Calculated properties

DFT-r2SCAN run on amorphous InGaZnO4 with a low mass density of 5.53 g cm⁻³, Zn atom (bonded to 4 O; 4.00 Å from the defect) at interstitial H (charge -1; as H on metal; nearest metals Zn at 1.6 Å, In at 2.0 Å, Zn at 3.2 Å, Zn at 3.3 Å and In at 3.7 Å) (remark: such values missed their lab check; a learned potential made the glass; usually not the lowest form at this charge) finished: C_Q(⁶⁷Zn) = -10.3 MHz, EFG asymmetry parameter η = 0.67